Computed values

crystal & symmetry & theory & enthalpy of formation [eV atom⁻¹] \\
\hline
Ca2AgAsSe & P63/mmc & HSE06 & -1.35 \\
CoSi₄ & I4₁/amd & r2SCAN & -0.06 \\